Simulation summary

Formula; Space group; Case; Functional; Remark; Result
Li4CaMgSi2; R3m, no. 160; (11-20) surface plane, 11.2-Å-thick slab; r2SCAN+D4; -; electron affinity 3.3 eV
Sc2CSe; R-3m; (11-20) surface, 5.3 Å film; PBEsol; -; work function 3.7 eV
Ni3Au2; R-3m, no. 166; -; SevenNet-0 (machine-learned potential); without LO-TO splitting; top optical phonon 267 cm-1
InGaAl2P4; R3m, no. 160; (11-20) surface plane, 9.8-Å-thick slab; PBEsol; -; electron affinity 4.5 eV